According to DFT (r2SCAN), substitutional zinc on an copper site in a-Cu50Zr50 (average over sites) (remark: not checked against measurements; a learned potential made the glass; some hops end in hardly any well; only 1 site gave a value; sites were chosen for an easy hop of the host's atom) has a barrier to jump into a neighbouring Cu vacancy of 0.29 eV.